Simulation summary

We ran r2SCAN on a Ga atom (bonded to 4 O; 2.46 Å from the defect) at interstitial H (charge +1; as a hydroxyl; nearest metals Ga at 2.5 Å, In at 2.7 Å, In at 2.7 Å, In at 2.8 Å and Zn at 3.1 Å) in amorphous InGaZnO4 of low density (5.53 g/cm³) (remark: such values missed their lab check; a learned potential made the glass) and found that its quadrupole coupling C_Q of ⁷¹Ga is 13.2 MHz and its field-gradient asymmetry η is 0.22.

We ran HSE06 on r2SCAN+rVV10 geometries on wurtzite GaN with 8.33% Gd on the cation sublattice ((0001) film at +1% biaxial strain, one quasi-random Ga44Gd4N48 cell) (remark: this method missed its lab check; 4f levels left out) and found that its calculated band gap (counting any defect levels) is 3.03 eV.

When a substitutional Cu atom in face-centered cubic rhodium metal is calculated with PBEsol (remark: this method missed its lab check), the relaxation volume is -1.5 Å³, the slope of the formation energy with tensile biaxial strain in the (111) plane is 40 meV/% and the slope of the formation energy with tensile strain under uniaxial stress along [100] is 11 meV/%.

When an O atom (neighbours Ga at 1.85 Å (which has 4 O), Zn at 2.01 Å (4 O), Zn at 2.04 Å (3 O), Zn at 2.29 Å (4 O); 3.11 Å from the defect) at an O vacancy (charge 0; the missing O was bonded to 1 In and 2 Zn; nearest metals Zn at 1.6 Å, Zn at 1.7 Å, In at 1.9 Å, Zn at 3.0 Å and Zn at 3.0 Å) in amorphous indium gallium zinc oxide with an atomic ratio of In:Ga:Zn = 1:3:6 is calculated with LAK ΔSCF on r2SCAN geometries (remark: not checked against measurements; a learned potential made the glass), the core-level O 1s binding-energy shift (relative to its element's mean in the defect-free film) is -0.21 eV.